formula; space group; functional; remark; result
SnS2(0001) on top of SbI3(0001), fit 2; -; r2SCAN+rVV10; -; "work of separation 0.200 J/m²; shortest distance across 3.63 Å; interface dipole 0.0397 eV"
LiF(100) on top of MgGeP2(001); -; r2SCAN+rVV10; -; "work of separation 0.383 J/m²; shortest distance across 1.99 Å; interface dipole -2.06 eV"
Zr9O10; Amm2; r²SCAN; -; "shear modulus 127 GPa; Young's modulus 318 GPa"
W5O12; Aem2; r²SCAN; -; "shear modulus 91 GPa; Young's modulus 227 GPa"
Fm-3m Ir(111) on P42/nmc HfO2(101); -; r2SCAN+rVV10; this method failed a lab check: work of separation; work of separation 1.55 J/m²
rhombohedral Al2O3(01-12) on top of YAlO3(110); -; r2SCAN+rVV10; -; "work of separation 2.30 J/m²; shortest distance across 1.77 Å; interface dipole 1.04 eV"
MgTe(10-10)/BaMg2Bi2(10-11); -; r2SCAN+rVV10 with HSE06 band edges; -; valence offset (film less substrate) -1.78 eV
Ca4Pd3Pt; P4/mmm; r²SCAN; -; "shear modulus 25 GPa; Young's modulus 67 GPa"
Nb(110)/Al2O3(11−20) (corundum type) interface; -; r2SCAN+rVV10; -; spacing 1.65 Å
bilayer with MoxW1−xSe2 (x = 0.5) on top of PtS2; -; HSE06 with r2SCAN's spin-orbit shift; -; "calculated lower sheet's gap 2.62 eV; calculated upper sheet's gap 1.76 eV"
Sc2Ti2V3Mo5B8C4; Amm2; GGA-PBEsol; -; "shear modulus 181 GPa; Young's modulus 445 GPa"
IrO2(100) on top of Ta2Te3(20-1), fit 2; -; r2SCAN+rVV10; -; "work of separation 0.466 J/m²; shortest distance across 2.20 Å; contact potential 1.31 eV"
tetragonal BaTiO3(100) on top of Ge(100); -; r2SCAN+rVV10; -; "shortest distance across 1.97 Å; interface dipole -0.349 eV"
P213 PtAl(100) on P213 RuGe(100); -; r2SCAN+rVV10; this method failed a lab check: work of separation; work of separation 3.56 J/m²
CaS(100) on top of Ca2ZnN2(001); -; r2SCAN+rVV10; -; "work of separation 0.514 J/m²; shortest distance across 2.46 Å; interface dipole 0.603 eV"
Fm-3m CaS(100) on P4/nmm TmOI(001); -; r2SCAN+rVV10 with HSE06 band edges; 4f levels left out; "valence offset (film less substrate) 1.66 eV; conduction offset (film less substrate) 1.04 eV"